Computed values

r²SCAN predicts that the (211) surface of Al2PtFe (space group P4/mmm) has an E_vac − E_F of 4.58 eV. PBEsol gives the (310) surface of Pd5BaSb4 (space group I-4) an E_vac − E_F of 4.09 eV.